Calculated properties

B$_2$Co$_2$Gd in I4/mmm, no. 139 was studied in PBEsol+SOC, where its density of states within about 0.2 eV of the Fermi energy equals 0.359 states/eV per atom, its maximum site-projected spin moment equals 6.763 μB and its maximum absolute m$_{orb}$ over all atomic sites equals 0.030 μB. Within DFT (r2SCAN), Pt5Al in P4/mmm is found to have a cell volume per atom of 14.9 Å3/atom. A neutral As-on-Sb antisite (As$_\text{Sb}$) in a sheet of AsO$_3$Sb (30-atom supercell) was studied in DFT (r2SCAN) (remark: doubtful), where its ionization potential equals 6.32 eV. a (001)-oriented BiLuO$_4$ surface in P2/c, no. 13 (thickness t = 10.8 Å) was studied in DFT (r2SCAN), where its ionization potential equals 7.62 eV. A Si dopant on a vanadium site (Si$_\text{V}$) (12-fold site) in Se$_4$V$_5$ in I4/m, no. 87 (1 in every 15 substituted) was studied in PET-MAD-S 1.6 (machine-learned potential), where its energy of substitution equals 0.65 eV. Within r²SCAN+D3(BJ)-ATM, an ultrathin sheet of Se$_8$TaZr$_3$ in C2/m, no. 12 (layer number N = 1) is found to have a formation energy from the elements of -1.32 eV/atom. a (10-10)-oriented CSbTi$_2$ surface in P6$_3$/mmc, no. 194 (thickness t = 8.3 Å) was studied in DFT (r2SCAN), where its E$_{surf}$ equals 2.24 J/m2. Within hybrid DFT (HSE06), Cu2CdGeS3Se in Cm is found to have a calculated minimum vertical band gap of 1.456 eV. Within DFT (r2SCAN), a Te dopant on a S site (Te$_\text{S}$) (site 5 of 5) in Mg$_2$Pb$_5$S$_5$Se$_2$ in Cm, no. 8 (1 in every 15 substituted) is found to have an energy of substitution of 0.85 eV. ordered Hf$_{2.5}$Ti$_{0.5}$Rh$_2$ in P4/mmm, no. 123 was studied in DFT-PBEsol, where its density of states within about 0.2 eV of the Fermi energy equals 0.813 states/eV per atom, its arithmetic mean of the Voigt and Reuss shear moduli equals 53.63 GPa, its Hill Young's modulus E$_H$ equals 145.8 GPa, its c$_{11}$ equals 228.1 GPa, its c$_{12}$ equals 171.7 GPa and its c$_{13}$ equals 128.3 GPa. Br$_{14}$Cs$_6$Li$_9$S in Cm, no. 8 was studied in HISS, where its calculated E$_{gap}$ (HOMO-LUMO) equals 3.086 eV and its maximum site-projected spin moment equals 0.600 μB. A Zn dopant on a Cu site (Zn$_\text{Cu}$) (next to 5 Al, 2 Cu and 3 Pt) in Al$_4$Cu$_3$Pt$_2$ in P2/m, no. 10 (1 in every 12 substituted) was studied in DFT-PBEsol, where its density of states within about 0.4 eV of the Fermi energy equals 0.353 states/eV per atom. A Mn dopant on a Co site (Mn$_\text{Co}$) in CoIn$_5$La in P4/mmm, no. 123 (1 in every 4 substituted) was studied in DFT (r2SCAN) (remark: doubtful), where its energy of substitution equals -0.28 eV. In3Ga5Al2As2Sb8 in Pm was studied in PET-OMat-S+D3(BJ) (machine-learned potential), where its B$_0$ equals 49 GPa. a (10-10)-oriented Fe$_2$Mg surface in P6$_3$/mmc, no. 194 (thickness t = 12.4 Å) was studied in MGGAC, where its density of states within about 0.2 eV of the Fermi energy equals 0.620 states/eV per atom, its spin polarisation of the electronic states near the Fermi level equals -47.39 % and its maximum site-projected spin moment equals 3.084 μB. Within hybrid DFT (HSE06), the (311) surface of CaF2 in Fm-3m (21.2 Å film) is found to have an E$_{surf}$ of 0.97 J/m2. In the lab, CaF2 (Fm-3m) shows a surface energy of 0.45 J/m² (298 K).